Calculations on Mo [Im-3m] with RPBE + transition-state theory with r²SCAN vibrations (remark: the same calculation in r2SCAN missed its lab check on diffusion in compounds, but not in pure metals) yield a diffusion activation energy Q of Mo for net transport, not tracer diffusion, at 300 °C of 3.98 eV, a base-10 logarithm of the net-transport diffusion coefficient of molybdenum, as distinct from its tracer value, in cm²/s at 100 °C of -55.1, a base-10 logarithm of the net-transport diffusion coefficient of molybdenum, as distinct from its tracer value, in cm²/s at 300 °C of -36.4 and a base-10 logarithm of the net-transport diffusion coefficient of molybdenum, as distinct from its tracer value, in cm²/s at 400 °C of -31.2.
With r²SCAN + transition-state theory with r²SCAN vibrations, we obtain for Al₅Mo [R3̄c, No. 167] (Mo-rich by 0.2 at.%) (remark: this method missed its lab check on diffusion in compounds; a lower path may exist) an Arrhenius activation energy of the basal-plane mass-transport diffusion coefficient of Mo (not the tracer coefficient) at 300 °C of 2.19 eV, a log10[D_Mo (cm² s⁻¹)] for net mass transport, not tracer diffusion, at 100 °C, ⊥ c of -33.4, a log10[D_Mo (cm² s⁻¹)] for net mass transport, not tracer diffusion, at 300 °C, ⊥ c of -23.0, a log10[D_Mo (cm² s⁻¹)] for net mass transport, not tracer diffusion, at 400 °C, ⊥ c of -20.2, a D_0 of Mo for net transport (not tracer), ⟂ c of 0.0002 cm²/s and an activation volume for Mo diffusion perpendicular to the c axis, net transport rather than tracer of 0.78 atomic volumes.